Relaxed structures from a DFT study of gaseous CrCp(OH); name: (cyclopentadienyl)(hydroxo)chromium

They can include metastable forms and fragments. An ion may have rearranged or come apart. Learned potentials proposed many of the starting structures.

The neutral form of CrCp(OH) (5 C, 1 Cr, 6 H and 1 O atoms, quintet), relaxed in ωB97X-D3(BJ):
13
pbc="F F F"
Cr -1.055 0.514 0.115
C 1.195 0.732 -0.434
C 0.634 -0.221 -1.308
C 0.16 -1.316 -0.515
C 0.489 -1.063 0.842
C 1.073 0.229 0.902
H 1.625 1.693 -0.716
H 0.548 -0.133 -2.391
H -0.322 -2.216 -0.901
H 0.277 -1.715 1.69
H 1.419 0.734 1.805
O -2.65 1.422 0.153
H -3.393 1.34 0.757

The cation of CrCp(OH) (5 C, 1 Cr, 6 H and 1 O atoms, charge +1, quartet), relaxed in ωB97X-D3(BJ):
13
pbc="F F F"
Cr 1.043 0.273 0.175
C -0.983 1.178 0.194
C -0.934 0.096 1.115
C -0.632 -1.093 0.387
C -0.489 -0.74 -0.986
C -0.703 0.665 -1.102
H -1.16 2.225 0.445
H -1.072 0.166 2.196
H -0.505 -2.091 0.811
H -0.232 -1.42 -1.801
H -0.633 1.249 -2.022
O 2.734 -0.01 0.301
H 3.566 -0.498 0.289

The anion of CrCp(OH) (5 C, 1 Cr, 6 H and 1 O atoms, charge -1, sextet), relaxed in ωB97X-D3(BJ):
13
pbc="F F F"
Cr -1.406 0.36 0.06
C 1.298 0.57 -0.33
C 0.768 -0.435 -1.18
C 0.163 -1.428 -0.357
C 0.336 -1.035 1.004
C 1.045 0.2 1.016
H 1.79 1.489 -0.659
H 0.791 -0.434 -2.272
H -0.305 -2.353 -0.703
H 0.019 -1.603 1.881
H 1.318 0.775 1.904
O -2.433 1.986 -0.244
H -3.383 1.909 -0.12
